DFT results

Mg2SnAs2Se (I-4m2), (101) surface by DFT-r2SCAN -> E_surf 0.67 J/m^2
ZnGa2SnP4 (I-42m) by DFT-r2SCAN -> average volume per atom 21.4 Å3/atom
CrVWO6 (No. 102) by r2SCAN+U with the gap of HSE06, with independent particles -> film extinction coefficient at 193 nm 1.30, film n at 193 nm 2.23
NaCuO2 (No. 12) by PBEsol with ACBN0's U's -> ⟨U_p⟩ (ACBN0, most electronegative anion) 4.4 eV
W3IrB3 (No. 63) by DFT-r2SCAN -> ΔHf -0.32 eV atom⁻¹
Tl4TiO3S (P21/m) by r2SCAN+rVV10 -> ΔHf -1.51 eV atom⁻¹
Si3F10 (No. 4) by r2SCAN with independent particles and HSE06's gap -> νd 53.0, ε∞ (IPA) 1.67, theoretical maximum solar cell efficiency for a film 500 nm thick 0.0 %, α(589 nm) 0.00 per μm
Tl6WO12 (R-3) by DFT-r2SCAN -> calculated density 10.27 g/cm^3, cohesive energy of the solid 3.98 eV atom⁻¹
KMg2ScS4 (P-3m1) by DFT-HSE06 -> calculated E_gap 3.19 eV
Lu2PdC3 (No. 129) by r2SCAN, with a core hole -> mean Pd 3d5/2 core-level binding energy from core-hole calculations 336.57 eV, span of 3d5/2 XPS binding energies over all palladium sites 0.00 eV
PbMg4GeV2O12 (I212121), temperature: 300 by DFT-HSE06 -> phonon thermal conductivity κph at 300 K in the best heat-conducting direction, calculated with HSE06 2.38 W/m-K, mean phonon thermal conductivity κph at 300 K for isotopically pure material (Boltzmann transport, HSE06) 2.05 W/m-K, τ_4ph⁻¹/τ_tot⁻¹ for heat-carrying phonons at T = 300 K (HSE06, Boltzmann equation) 8.2 %, Λ50 at 300 K (phonon BTE, HSE06) 27.7 nm, lattice contribution to the a-axis thermal conductivity at 300 K (HSE06 + BTE) 2.11 W/m-K, b-axis lattice thermal conductivity at 300 K (HSE06, phonon BTE) 2.38 W/m-K
Tl3VO4 (No. 173) by DFT-r2SCAN -> average volume per atom 21.5 Å3/atom
Lu5RhAu9 (I4mm) by DFT-r2SCAN -> G 43 GPa, Young's modulus 116 GPa
Ti3AlB8 (No. 191) by DFT-r2SCAN -> average volume per atom 8.5 Å3/atom
Mg2Mn3Mo5N10 (R3m) by DFT-r2SCAN -> calculated density 7.01 g/cm^3, decomposition energy (negative if stable) 11 meV/atom, cohesive energy of the solid 5.26 eV atom⁻¹
CaHg2Sb2 (No. 141) by DFT-r2SCAN -> G 11 GPa, Young's modulus 30 GPa
Na6Cu3Ti2SnO12 (No. 12) by r2SCAN+U (remark: without LO-TO splitting) -> highest-frequency Γ mode without LO–TO splitting 625 1/cm
CuAu-ordered GaAs0.5P0.5 (No. 115) by DFT-r2SCAN -> ΔHf -0.48 eV atom⁻¹
AuO (No. 14) by r2SCAN with the gap of HSE06, with independent particles -> film extinction coefficient at 193 nm 1.32, film n at 193 nm 2.12
kyanite-type Al2GeO5 (P-1) by DFT-r2SCAN -> average volume per atom 9.7 Å3/atom
Ge3Se2 (No. 164) by DFT-HSE06 -> calculated density 4.98 g/cm^3, decomposition energy (negative if stable) 114 meV/atom
Na5LiAl2F12 (No. 146) by DFT-r2SCAN -> ion-clamped dielectric constant 1.85, frequency of the softest optical mode at the Brillouin-zone center 65 1/cm, highest zone-centre vibrational frequency including the LO shift 688 1/cm, average frequency ω_avg of the polar lattice vibrations 103 1/cm
NiCr2O7 (No. 88) by r2SCAN+U -> calculated density 2.58 g/cm^3, decomposition energy (negative if stable) 44 meV/atom
BeAl2Ta2O9(001) surface (No. 9) by DFT-r2SCAN -> E_surf 1.41 J/m^2
MgPdO3 (No. 161) by DFT-r2SCAN -> ΔHf -1.50 eV atom⁻¹
RbAuO2 (Pmmm), (210) surface by DFT-r2SCAN -> E_surf 0.27 J/m^2
BaOs2Si2 (Fddd) by revTPSS -> net magnetic moment μ 0.00 μ_B/atom
Ca2NiPdO6 (No. 12), temperature: 300 by DFT-HSE06 -> lattice thermal conductivity along the most conductive direction at 300 K from the Boltzmann transport equation with HSE06 38.00 W/m-K, mean phonon thermal conductivity κph at 300 K for isotopically pure material (Boltzmann transport, HSE06) 24.50 W/m-K, τ_4ph⁻¹/τ_tot⁻¹ for heat-carrying phonons at T = 300 K (HSE06, Boltzmann equation) 3.6 %, Λ50 at 300 K (phonon BTE, HSE06) 36.8 nm, lattice contribution to the a-axis thermal conductivity at 300 K (HSE06 + BTE) 13.89 W/m-K, b-axis lattice thermal conductivity at 300 K (HSE06, phonon BTE) 38.00 W/m-K
langasite-type La3Ga5HfO14 by DFT-r2SCAN -> average volume per atom 13.4 Å3/atom
Au2InAlTe4 (I222) by DFT-r2SCAN -> G 10 GPa, Young's modulus 25 GPa
SnBrF(010) surface (No. 33) by DFT-r2SCAN -> VBM depth below vacuum 6.59 eV
MnFe2O5 (No. 15), double counting: following, bands: pbesol, kelvin: 600, wavelength: 633 by PBEsol+DMFT at 600 K with no U on the anions, paramagnetic, at long wavelengths -> long-wavelength refractive index from DMFT 2.50